First-principles data

r²SCAN predicts that VCr₃Pt₁₂ intermetallic (P4/mmm, no. 123) has a states at the Fermi level of 1.18 per eV per atom. r²SCAN+rVV10 gives Ca₄YSe₅ (calcium yttrium selenide) (I4/mmm, no. 139) a field gradient Vzz (Y) of -2.49 ×10²¹ V/m² and a field gradient's asymmetry (Y) of 0.00. r²SCAN+U gives B₅GdNiO₁₀ (P2₁/c, no. 14) a site moments (Gd) of 6.86 μB and a site moments (Ni) of -1.72 μB. r²SCAN predicts that MnFeIr2 (P4/mmm) has a resistivity times mean free path along worst axis of 17.3 ×10⁻¹⁶ Ω m² and a spin polarisation of current of -44 %.